formula	space group	case	functional	remark	result
Sc3Sb2Te	P63/mmc	neutral Te-on-Sc antisite (next to 6 Sb), 48-atom cell	LDA	-	D(E) averaged from about 0.4 eV below to about 0.4 eV above EF 0.538 states/eV per atom
CaHgI2(11-20) surface	R-3m	6.6 Å film	LDA	-	E_vac − E_VBM 6.11 eV
Ru3Rh3Co2	R-3m	-	SevenNet-l3i5 (machine-learned potential)	-	polycrystalline shear modulus in the Voigt-Reuss-Hill approximation 92.86 GPa; modulus of elasticity (Hill average) 248.2 GPa; elastic stiffness coefficient c11 420.6 GPa; elastic stiffness coefficient c12 201.9 GPa; elastic stiffness coefficient c13 164.1 GPa; elastic stiffness coefficient c33 384.8 GPa
BaInSnH	P3m1	germanium substituting for indium (GeIn), 1 in 9	HSE06	doubtful	ΔE_sub 1.00 eV
MgZn2HgSTe3	Pm	-	PBEsol	-	average bond length from Zn to its 4 closest atoms 2.596 Å; average bond length from Hg to its 4 closest atoms 2.710 Å
Ba6S5Te	C2/m	-	HSE06	-	theoretical largest eigenvalue gap in the neighborhood of the Fermi level 2.816 eV; theoretical HOMO-LUMO gap 2.816 eV
Li2TlAlSe4	I-4	neutral lithium vacancy (VLi) (site 2 of 2), 32-atom cell	r2SCAN	-	average nearest-neighbor outward relaxation at the defect site -0.055 Å; maximum host-atom displacement Δr_max 0.078 Å
Pd2Cu7	P-31m	(11-20) surface, 9.0 Å film	HSE06	doubtful: it includes the strain energy of another functional's geometry	E_surf 1.44 J/m²